Simulation summary

WC predicts that the (110) surface of α-Sn in Fd-3m (4.7 Å film, hydrogen-capped) has a γ (relative to bulk and molecular H2) of 0.371 J/m².
DFT (PBE) predicts that a R8 germanium(11-20) slab in R-3, #148 (7.5 Å film with H-terminated surfaces) has a γ (relative to bulk and molecular H2) of 0.465 J/m².
DFT (PBE) predicts that the (11-20) surface of SiGe in R-3m (4.0 Å film, hydrogen-capped) has a γ (relative to bulk and molecular H2) of 0.220 J/m².
PET-OMAD-S (machine-learned potential) predicts that a trigonal Si3GeSn2(11-20) slab in P3m1, #156 (4.1 Å film with H-terminated surfaces) has a γ (relative to bulk and molecular H2) of 0.154 J/m².